Computed values

orthorhombic GeS (space group Pnma, orthorhombic), biaxially strained by +3.6% in the (100) plane, cell otherwise fixed; LDA (remark: without LO-TO splitting); top zone-centre optical mode 312 cm-1
ordered In0.5Al0.5N (space group Pmc2_1, orthorhombic), (001) biaxial strain, ε = +1.6%; PBE (remark: without LO-TO splitting); top zone-centre optical mode 680 cm-1
HfZrNb4 (space group F-43m); PET-OMat-S (machine-learned potential) (remark: without LO-TO splitting); top zone-centre optical mode 286 cm-1
PbGe (space group F-43m, cubic); PBE (remark: without LO-TO splitting); top zone-centre optical mode 168 cm-1